Calculated properties

monoclinic Ga<sub>2</sub>AlAsSe<sub>3</sub> (010) surface (Cm), 5.8 Å film / r²SCAN+D3(BJ)-ATM (remark: doubtful: the cell's symmetry or starting geometry may have kept it from a lower structure) / ionization energy 5.2 eV